Computed values

orthorhombic Zn2AuIr (Cmmm, #65); r2SCAN; spectral width of the hyperbolic regime 0.00 eV; absorptive part ε2 of the interband dielectric function averaged from 800 to 2500 nm 21
hexagonal ordered Ba0.5Sr0.5Cu (P-6m2, #187); r²SCAN+rVV10; spectral width of the hyperbolic regime 0.00 eV; absorptive part ε2 of the interband dielectric function averaged from 800 to 2500 nm 29
tetragonal Sn3AlAg4Sr2 (P-4m2, #115); r2SCAN; spectral width of the hyperbolic regime 0.00 eV; absorptive part ε2 of the interband dielectric function averaged from 800 to 2500 nm 27
orthorhombic PtPdYCa (Amm2, #38); r2SCAN; spectral width of the hyperbolic regime 0.00 eV; absorptive part ε2 of the interband dielectric function averaged from 800 to 2500 nm 24
monoclinic Sn2Au4Sr3 (C2/m, #12); r2SCAN; spectral width of the hyperbolic regime 0.00 eV; absorptive part ε2 of the interband dielectric function averaged from 800 to 2500 nm 28
Sc3Ni2Zn3 (P-62m); r2SCAN; spectral width of the hyperbolic regime 0.00 eV; absorptive part ε2 of the interband dielectric function averaged from 800 to 2500 nm 52
NdZn2 (Imma); r2SCAN; spectral width of the hyperbolic regime 0.00 eV; absorptive part ε2 of the interband dielectric function averaged from 800 to 2500 nm 37
tetragonal Au2AgY3 (P4/mmm, #123); r2SCAN; spectral width of the hyperbolic regime 0.00 eV; absorptive part ε2 of the interband dielectric function averaged from 800 to 2500 nm 28